Crystal & Space group & Case & Method & Strain perpendicular to the (001) plane [%] \\
\hline
scheelite-type BaWO4 & I41/a & +1% biaxial strain in the (001) plane & r2SCAN & -1.010 \\
tetragonal MoPtAl2 & P4/mmm & (001) in-plane biaxial strain of -1% & r2SCAN & 1.854 \\
tetragonal Mg2CdZnO4 & P-4m2 & (001) in-plane biaxial strain of +3% & r2SCAN & -4.967 \\
tetragonal Ti2W & I4/mmm & (001) in-plane biaxial strain of -3% & r2SCAN & 3.627 \\